NaGdHg2O4 (No. 15); DFT-r2SCAN; calculated minimum direct energy gap: 2.80 eV
WAsTe (R-3m); DFT-HSE06; calculated minimum direct energy gap: 1.15 eV
Sr2NCl (R-3m); DFT-HSE06; calculated minimum direct energy gap: 2.92 eV
CsSnBi (No. 44); PBE0; calculated minimum direct energy gap: 1.76 eV; theoretical density: 5.82 g/cc
ZnMn2O4F2 (No. 136); DFT-PBE; calculated minimum direct energy gap: 0.76 eV
Ti2SiO6 (No. 2); DFT-r2SCAN; calculated minimum direct energy gap: 3.03 eV
Rb2LaSbSe4 (Cm); DFT-HSE06; calculated minimum direct energy gap: 1.80 eV
HfTeSe (No. 156); DFT-HSE06; calculated minimum direct energy gap: 1.34 eV
NaBiHf2O6 (No. 146); DFT-HSE06; calculated minimum direct energy gap: 4.62 eV; theoretical density: 8.44 g/cc; ΔE vs. competing phases: 20 meV per atom
Cu2MgSe2 (P-3m1); HSEsol; calculated minimum direct energy gap: 1.63 eV; theoretical density: 5.89 g/cc; ΔE vs. competing phases: -3 meV per atom
KCaBi (No. 216); DFT-HSE06; calculated minimum direct energy gap: 1.57 eV
RbFeIO6 (P312); DFT-r2SCAN; calculated minimum direct energy gap: 0.97 eV
Mg2ZnP2 (P-3m1); DFT-HSE06; calculated minimum direct energy gap: 2.37 eV
SrCd2I6 (P-3m1); DFT-HSE06; calculated minimum direct energy gap: 3.40 eV
cubic RbCdF3 (Pm-3m); DFT-r2SCAN; calculated minimum direct energy gap: 5.62 eV
ZnBe2N2 (I-4m2); DFT-HSE06; calculated minimum direct energy gap: 3.39 eV